Crystal & System & Theory & Remark & Result \\
\hline
stepped Si(001)-2x1:H surface, SB steps, no rebonding at the edge & reaction Si2H6(g) + H* → SiH3* + SiH4(g) (exchange with a surface group; the molecule's Si atom gives one of its own H atoms to the leaving group, and takes the surface's) at a surface Si atom at a step's edge, 4.73 nm² supercell & HSE06-D3(BJ)//r2SCAN+rVV10 & not checked against measurements & precursor-state adsorption energy before reaction (negative = bound) -0.43 eV; overall reaction energy, from separated reactants to separated products -0.26 eV; pre-desorption reaction energy, from separated reactants to adsorbed products -0.55 eV; desorption energy of the gaseous product 0.29 eV \\
hydroxylated α-cristobalite SiO$_{2}$(101) with 4.9 single silanols per nm² & reaction O-WF5* + BEt3 → O-WEtF4* + BEt2F (ligand swap with a co-reactant; following O-H* + WF6 → O-WF5* + HF; the grafted W is bonded to one O of the surface), 1.63 nm² supercell & HSE06-D3(BJ)//r2SCAN+rVV10 & not checked against measurements & precursor-state adsorption energy before reaction (negative = bound) -0.59 eV; overall reaction energy, from separated reactants to separated products 0.01 eV; ΔE$_{rxn}$ from the separated reactants to the separated products, at the most favourable site found -0.10 eV; pre-desorption reaction energy, from separated reactants to adsorbed products -0.37 eV; desorption energy of the gaseous product 0.38 eV \\
β-Si3N4(0001) with 6.0 OH and 6.0 NH per nm² & etch step (*N)2(*NH)Si(OH) + HF(g) → (*N)(*NH)SiF(OH) + *NH (HF breaking the Si-N back bond (to *N)), 1.50 nm² cell & HSE06-D3(BJ)//r2SCAN+rVV10 & not checked against measurements; the surface is metastable, as it has a lower form & adsorption energy of the pre-reaction complex (negative if exothermic) -0.47 eV; E$_{rxn}$ (product minus isolated reactants) 0.05 eV; reaction energy at the most favourable site found (product relative to separated reactants) -0.16 eV \\
Si(001)-2x1:H & reaction Ge2H6(g) + H* → GeH3* + GeH4(g) (exchange with a surface group; the molecule's Ge atom gives one of its own H atoms to the leaving group, and takes the surface's) at a surface Ge atom next to Si, 2.36 nm² supercell & HSE06-D3(BJ)//r2SCAN+rVV10 & not checked against measurements & precursor-state adsorption energy before reaction (negative = bound) -0.54 eV; overall reaction energy, from separated reactants to separated products -0.38 eV; pre-desorption reaction energy, from separated reactants to adsorbed products -0.70 eV; desorption energy of the gaseous product 0.32 eV \\